zinc-blende AlP [F-43m], interstitial N
functional: G0W0 from r2SCAN + r2SCAN relaxation energies
remark: a lower state may be missing; a charge may not be stable; a doubtful quasiparticle; not converged with the cell's size; not checked against measurements
transition level above valence band (+2/+1): 0.26 eV

interstitial O in amorphous In-Ga-Zn oxide (In:Ga:Zn = 1:3:6), at a site where it rests at charge 0 as a peroxide ion, with O bonded to Ga at 1.88 Å, Zn at 2.04 Å, and O bonded to Ga at 1.99 Å, Zn at 2.00 Å, Fermi level at the conduction band minimum, against ½O2
functional: HSE06 (relaxed in HSE06)
remark: a learned potential made the glass; not checked against measurements, and a related check on crystals missed; one site in one model
formation energy (charge 0): 1.21 eV
formation energy (charge -2): -1.03 eV